compound & space group & functional & result \\
\hline
tetragonal Hg$_2$SnSiAs$_4$ & I$\bar{4}$ & r²SCAN+rVV10 & shear modulus 29 GPa; Young's modulus 75 GPa \\
(100) cubic Zr$_6$Pd$_7$Al$_{16}$ surface & Fm$\bar{3}$m & r2SCAN & surface energy 1.9 J/m² \\